Calculated properties

Crystal & Case & Method & Remark & E(+1/0) − E$_{V}$, with E$_{V}$ of amorphous InGa$_{3}$Zn$_{2}$O$_{8}$ [eV] \\
\hline
substitutional In on an Al site near the amorphous Al$_{2}$O$_{3}$/amorphous InGa$_{3}$Zn$_{2}$O$_{8}$ interface & d = 0.0 Å from interface 2 into a-InGa$_{3}$Zn$_{2}$O$_{8}$, local coordination 4 × O & r²SCAN & one site in one model; a metastable level in HSE06; the glass itself may hold the carrier; the same calculation in HSE06 missed its lab check & 0.32 \\